Computed values

Calculations on isolated In adatom on an unsupported 1T-HfS2 monolayer with rev-vdW-DF2 (remark: depends on the cell's size; not checked against measurements) yield a binding energy of the free neutral atom to the sheet (positive if bound) of 2.34 eV. Calculations on Sn_ads on free-standing monolayer puckered SnSe with r2SCAN+rVV10 (remark: not checked against measurements) yield a binding energy of the free neutral atom to the sheet (positive if bound) of 1.87 eV. Calculations on Sn_ads on free-standing monolayer puckered SnS with hybrid DFT (HSE06) (remark: not checked against measurements) yield a binding energy of the free neutral atom to the sheet (positive if bound) of 1.62 eV. Calculations on titanium ad-atom on a single freestanding sheet of 2H-phase MoS2 with rev-vdW-DF2 (remark: not checked against measurements) yield a binding energy of the free neutral atom to the sheet (positive if bound) of 3.58 eV. With r2SCAN+rVV10, we obtain for Ti_ad on free-standing ML SnO (remark: the same atoms are lower as another defect; not checked against measurements) a binding energy of the free neutral atom to the sheet (positive if bound) of 2.88 eV. Calculations on interstitial Co inside the layer in free-standing monolayer 2H-MoSe2 with r2SCAN+rVV10 (remark: the same atoms are lower as another defect; not checked against measurements) yield a binding energy of the free neutral atom to the sheet (positive if bound) of 1.73 eV. Calculations on an adatom of In on free-standing monolayer 2H-WSe2 with rev-vdW-DF2 (remark: not checked against measurements) yield a binding energy of the free neutral atom to the sheet (positive if bound) of 0.96 eV. Calculations on an adatom of Se on free-standing monolayer h-BN with r2SCAN+rVV10 (remark: not checked against measurements) yield a binding energy of the free neutral atom to the sheet (positive if bound) of 0.47 eV. Calculations on Ti_ads on free-standing monolayer puckered GeS with rev-vdW-DF2 (remark: the same atoms are lower as another defect; not checked against measurements) yield a binding energy of the free neutral atom to the sheet (positive if bound) of 3.36 eV. With hybrid DFT (HSE06), we obtain for an adatom of H on free-standing monolayer GaTe (remark: the same atoms are lower as another defect; not checked against measurements) a binding energy of the free neutral atom to the sheet (positive if bound) of 0.42 eV. With hybrid DFT (HSE06), we obtain for an adatom of F on free-standing monolayer 1T-SnSe2 (remark: the same atoms are lower as another defect; not checked against measurements) a binding energy of the free neutral atom to the sheet (positive if bound) of 1.76 eV. Calculations on the in-layer Zr interstitial defect in free-standing ML 1T-ZrS2 with r2SCAN+rVV10 (remark: depends on the cell's size; a carrier spreads over the cell; the same atoms are lower as another defect; not checked against measurements) yield a binding energy of the free neutral atom to the sheet (positive if bound) of 5.05 eV. With r2SCAN+rVV10, we obtain for C_int inside the layer in free-standing InSe monolayer (remark: the same atoms are lower as another defect; not checked against measurements) a binding energy of the free neutral atom to the sheet (positive if bound) of 3.01 eV. Calculations on an adatom of S on the Se face on free-standing monolayer MoSSe (Janus 2H) with hybrid DFT (HSE06) (remark: not checked against measurements) yield a binding energy of the free neutral atom to the sheet (positive if bound) of 1.43 eV. Calculations on the in-layer W interstitial defect in free-standing ML 2H-WTe2 with rev-vdW-DF2 (remark: not checked against measurements) yield a binding energy of the free neutral atom to the sheet (positive if bound) of 6.28 eV. With hybrid DFT (HSE06), we obtain for substrate-free 1L black phosphorus (phosphorene) with one adsorbed O atom (remark: not checked against measurements) a binding energy of the free neutral atom to the sheet (positive if bound) of 4.71 eV.